Computed values

formula & system & theory & remark & result \\
\hline
Si(111) with a full layer of H, one on each top Si atom & etch step (*Si)3SiH + H2(g) → (*Si)2SiH2 + *SiH (H2 breaking the Si-Si back bond), lateral cell area of 1.15 nm² & ωB97M-V//r2SCAN+rVV10 with a CCSD(T) cluster correction & not checked against measurements & adsorption energy before reaction (negative if bound) -0.03 eV; reaction energy (from the separated reactants to the product) 0.83 eV \\
alpha-cristobalite SiO$_{2}$ (101) surface, single silanol coverage 4.9 /nm² & reaction O-H* + SiMe3(NMe2) → O-SiMe2(NMe2)* + CH4 (first ligand exchange), 1.63 nm² slab cell & rev-vdW-DF2//r2SCAN+rVV10 & not checked against measurements & adsorption energy before reaction (negative if bound) -0.92 eV; reaction energy (from the separated reactants to the separated products) -1.75 eV; reaction energy (from the separated reactants to the separated products, at the best site found) -1.95 eV; reaction energy (from the separated reactants to the adsorbed products, before desorption) -1.80 eV; desorption energy of the gaseous product 0.05 eV \\